{"formula": "glassy TiSi2O6", "case": "reaction Si-O + NH3 → Si-NH2 + H-O of one molecule with one Si-O bond, at one 1.66 Å bond chosen for a low-energy saddle point, where the Si under attack has 4 O neighbours and the leaving O has 1 Si and 1 Ti, its other bond lying at 142° to this one", "xc": "PBE0-D3(BJ) on r²SCAN+rVV10 geometries", "remark": "barely checked against measurements; a learned potential made the glass; other bonds change too; probably about 0.2 eV too low, to judge by coupled cluster on molecules; the search is unsure in glasses with a metal; the highest of 2 saddles; counted from a lower form of the glass", "transition-state energy (relative to the free gas and the empty glass) [eV]": -0.07}
{"formula": "an extra Cl atom in amorphous Ti42C17N41", "case": "in one cell, at the highest saddle of the easiest endless path, with nearby atoms Ti 2.21, Ti 2.30, Ti 2.33, C 2.36 Å away, without zero-point energy", "xc": "DFT (r2SCAN)", "remark": "not checked against measurements; a site's energy may be too low, if the glass itself settled; a most stable site has a host atom moved to another place, and a lower one may have been missed; an unconverged hop may be higher; for H in metallic glasses such barriers are mostly above the measured ones; a learned potential made the glass", "activation energy of diffusion [eV]": 4.35}
{"formula": "4H-SiC", "sg": "P63mc", "case": "F on C's site next to Sc on Si's site, 4H polytype, charge +1, spin 1/2, on the hexagonal site of C and the quasi-cubic site of Si, about Cs symmetry, nucleus: Si with 4 C at 1.87 to 1.90 Å, 2.92 Å from the atom with the most spin, mean of 2 alike", "xc": "hybrid DFT (HSE06)", "remark": "the isotropic part lacks core polarization", "isotropic ²⁹Si hyperfine coupling a [MHz]": -28.4, "axial ²⁹Si hyperfine coupling b (A∥ = a + 2b) [MHz]": -2.15}
{"formula": "polar Pca2_1 ZrO2(001) slab between the (111) faces of two gold electrodes shorted together", "case": "8 cation planes, fcc Au clamped to the film's in-plane lattice parameter, abrupt single-domain supercell, polarization measured against cubic fluorite, planes numbered from the interface facing the tail of P", "xc": "r²SCAN+rVV10", "remark": "not checked against measurements; an electrode reconstructed", "density of states at the Fermi level in cation plane 7 [per eV per cation]": 0.0021, "density of states at the Fermi level in cation plane 8 [per eV per cation]": 0.034}